{"compound": "Sn4IrNi2", "space_group": "R-3m", "method": "r2SCAN", "field gradient Vzz (Ni) [×10²¹ V/m²]": -3.09, "field gradient's asymmetry (Ni)": 0.00, "quadrupole coupling size (Ni) [MHz]": 12.1, "highest NQR line (Ni) [MHz]": 6.05}
{"compound": "Al3Pd2Sc3Si", "space_group": "P-62m", "method": "r2SCAN", "field gradient Vzz (Sc) [×10²¹ V/m²]": 2.13, "field gradient's asymmetry (Sc)": 0.64, "quadrupole coupling size (Sc) [MHz]": 11.3, "highest NQR line (Sc) [MHz]": 2.32, "field gradient Vzz (Pd) [×10²¹ V/m²]": 9.82, "field gradient's asymmetry (Pd)": 0.00}
{"compound": "Ru3FeTa4", "space_group": "I4/mmm", "method": "r2SCAN", "field gradient Vzz (Ta) [×10²¹ V/m²]": -3.26, "field gradient's asymmetry (Ta)": 0.92, "quadrupole coupling size (Ta) [MHz]": 250, "highest NQR line (Ta) [MHz]": 48.8, "field gradient Vzz (Fe) [×10²¹ V/m²]": 0.97, "field gradient's asymmetry (Fe)": 0.00}
{"compound": "PdSrBa14", "space_group": "Amm2", "method": "r2SCAN", "field gradient Vzz (Sr) [×10²¹ V/m²]": 1.31, "field gradient's asymmetry (Sr)": 0.24, "quadrupole coupling size (Sr) [MHz]": 9.65, "highest NQR line (Sr) [MHz]": 1.60, "field gradient Vzz (Pd) [×10²¹ V/m²]": 2.82, "field gradient's asymmetry (Pd)": 0.88}